Simulation summary

With DFT (r2SCAN), we obtain for AuGaSe2 (space group P-4m2) a ρ_calc of 7.164 g/cc, a mean nearest-neighbor separation of 2.489 Å, an a-axis length of 4.001 Å, a lattice parameter c of 6.148 Å and an average nearest-neighbor distance at the 4-coordinate Au site of 2.595 Å.
Calculations on Al4 Co2 Cu1 Ru1 (space group No. 139) with DFT (r2SCAN) yield a ρ_calc of 6.652 g/cc, a mean nearest-neighbor separation of 2.456 Å, an a-axis length of 3.945 Å, a lattice parameter c of 12.52 Å and an average nearest-neighbor distance at the 8-coordinate Cu site of 2.587 Å.